DFT results

[DFT-r2SCAN] CeMgAg [P-62m]: bulk modulus = 50 GPa
[DFT-r2SCAN] ThCr2Si2-type KNi2Se2 [I4/mmm, No. 139]: bulk modulus = 44 GPa
[DFT-r2SCAN] C15 ZrFe2 [Fd-3m, No. 227]: bulk modulus = 134 GPa [experiment: bulk modulus 148.2 GPa (C15 Laves, polycrystal, corrected for porosity, ultrasonic pulse-echo)]
[DFT-r2SCAN] Hf3Co4Si4 [Immm], no spin: bulk modulus = 200 GPa
[r2SCAN+D4] ikunolite (Bi4S3) [R-3m, No. 166]: bulk modulus = 32 GPa
[r2SCAN+rVV10] La3AsS6 [Cmc2_1, No. 36]: bulk modulus = 47 GPa
[r2SCAN+rVV10] CsNaS [P4/nmm, No. 129]: bulk modulus = 25 GPa
[r2SCAN+rVV10] LiAsF6·3H2O [P6_3mc, No. 186]: bulk modulus = 24 GPa
[DFT-r2SCAN] SrZn2O3 [Pmn2_1, No. 31]: bulk modulus = 111 GPa
[DFT-r2SCAN] Nb4GaC2 [Cmcm]: bulk modulus = 224 GPa
[DFT-r2SCAN] Rb8SnO6 [P6_3cm, No. 185]: bulk modulus = 28 GPa
[DFT-r2SCAN] Li2Zn3F8 [P4_332, No. 212]: bulk modulus = 50 GPa